crystal  space group  functional  result
AcRhSnO6  P-31c  DFT (r2SCAN)  ⟨q_Bader⟩(Rh) 1.85 e; ⟨q_Bader⟩(Ac) 2.42 e; ⟨q_Bader⟩(Sn) 2.54 e; ⟨q_Bader⟩(O) -1.14 e
Y2Rh4IrB4  Fmmm  DFT (r2SCAN)  ⟨q_Bader⟩(Y) 1.79 e; ⟨q_Bader⟩(Rh) -0.55 e; ⟨q_Bader⟩(Ir) -1.00 e; ⟨q_Bader⟩(B) -0.10 e
Li2PtH6  Fm-3m  DFT (r2SCAN)  ⟨q_Bader⟩(Li) 0.91 e; ⟨q_Bader⟩(Pt) -0.17 e; ⟨q_Bader⟩(H) -0.28 e
PaHCl  R-3m  r²SCAN+rVV10  ⟨q_Bader⟩(Pa) 1.33 e; ⟨q_Bader⟩(H) -0.66 e; ⟨q_Bader⟩(Cl) -0.67 e